First-principles data

Task: estimate the r²SCAN result for an In atom (bonded to 5 O and 1 H; to 6 O without the defect; 2.02 Å from the defect) at an O vacancy holding one H (charge +1; as H on metal; the missing O was bonded to 2 In and 1 Ga; nearest metals Ga at 1.9 Å, In at 2.0 Å, In at 2.4 Å, Ga at 3.3 Å and Zn at 3.4 Å) in amorphous phase of InGaZnO4 (3 K/ps quench) (remark: not checked against measurements; a learned potential made the glass; without the cell's charged background, about 0.2 eV higher per unit of positive charge; with the core hole its sign may differ).
Answer: initial-state In 1s binding-energy shift (relative to its element's mean in the defect-free film) 0.50 eV and initial-state In 1s binding-energy shift (relative to the same atom without the defect) 0.36 eV